Computed values

## bare W(110), reaction [C2H5O]* + HfI4 → I* + [C2H5O]HfI3 at a full inhibitor layer of ethanol (bound by EtOH → C2H5O* + ½ H2; 6.7 per nm²), less one molecule per cell,, 1.48 nm² cell, gas at 10 Pa
transition-state theory on r2SCAN+rVV10 results
remark: not checked against measurements; from a constrained structure, not a true saddle; the reference layer relaxed to a lower form; the top may be a constrained point on the way into the layer; with estimated vibrations
log10 of the prefactor of the reaction from the adsorbed state in s⁻¹ at 250 °C: 12.1
lg(k/s⁻¹) for the reaction starting from the adsorbed state, 250 °C: -3.4

## amorphous HfO2 with 6.7 OH per nm², reaction Si2H6 → SiH2(SiH3)* + H*, 1.19 nm² cell, gas at 10 Pa
transition-state theory on r2SCAN+rVV10 results
remark: this method missed its lab check on sticking probabilities; a lower path may exist; one patch of a glass that a learned potential made; other bonds change too; the saddle may be that of another motion; with estimated vibrations
log10 of the prefactor of the reaction from the adsorbed state in s⁻¹ at 250 °C: 10.7
lg(k/s⁻¹) for the reaction starting from the adsorbed state, 250 °C: 2.9

## bare Cu(111), reaction Ru(tmm)(CO)3 → Ru(tmm)(CO)2* + CO* (Ru(tmm)(CO)3 = tricarbonyl(trimethylenemethane)ruthenium) at a full inhibitor layer of methanesulfonic acid (bound by MeSO3H → CH3SO3* + ½ H2; 5.4 per nm²), 1.48 nm² cell, gas at 10 Pa
transition-state theory on r2SCAN+rVV10 results
remark: not checked against measurements; a higher saddle may lie on the way; a surface atom is drawn up, over an unknown barrier; an unconfirmed saddle; the inhibitors move aside, over an unknown barrier; the reference layer relaxed to a lower form; with estimated vibrations
log10 of the prefactor of the reaction from the adsorbed state in s⁻¹ at 250 °C: 12.6
lg(k/s⁻¹) for the reaction starting from the adsorbed state, 250 °C: -7.4

## TiN(111) ending in a complete oxygen layer at the would-be nitrogen sites, with every third O atom bonded to H, reaction O-[C6H11]* + HfCl4 → O-HfCl3* + [C6H11]Cl at a full inhibitor layer of 3-hexyne (bound by hexyne + H* → C6H11*; 3.1 per nm²), less one molecule per cell,, 1.62 nm² cell, gas at 10 Pa
transition-state theory on r2SCAN+rVV10 results
remark: not checked against measurements; from a constrained structure, not a true saddle; with estimated vibrations
log10 of the prefactor of the reaction from the adsorbed state in s⁻¹ at 250 °C: 10.9
lg(k/s⁻¹) for the reaction starting from the adsorbed state, 250 °C: -23.6

## clean Ru(0001) surface, reaction HfCl4 → HfCl3* + Cl* at a full inhibitor layer of butyltrihydroxysilane (bound by Si(nBu)(OH)3 → SiC4H11O3* + ½ H2; 5.1 per nm²), less one molecule per cell,, 1.57 nm² cell, gas at 10 Pa
transition-state theory on r2SCAN+rVV10 results
remark: not checked against measurements; from a constrained structure, not a true saddle; the rate leaves out the wait in a deeper state, so may be far too fast; the reference layer relaxed to a lower form; the top may be a constrained point on the way into the layer; with estimated vibrations
log10 of the prefactor of the reaction from the adsorbed state in s⁻¹ at 250 °C: 12.4
lg(k/s⁻¹) for the reaction starting from the adsorbed state, 250 °C: 6.8

## methyl-terminated amorphous SiO2 with residual OH (2.8 Si-CH3 and 1.4 OH per nm²), a model of SiOCH, reaction O-[C3H9Si]* + AlHMe2 → O-AlHMe* + [C3H9Si]Me (AlHMe2 = hydridodimethylaluminium) at a full inhibitor layer of (dimethylamino)trimethylsilane (bound by SiMe3(NMe2) + H* → SiC3H9* + C2H7N; 0.7 per nm²), 1.45 nm² cell, gas at 10 Pa
transition-state theory on r2SCAN+rVV10 results
remark: not checked against measurements; one patch of a glass that a learned potential made; the slab may have a lower form; with estimated vibrations
log10 of the prefactor of the reaction from the adsorbed state in s⁻¹ at 250 °C: 12.2
lg(k/s⁻¹) for the reaction starting from the adsorbed state, 250 °C: -1.2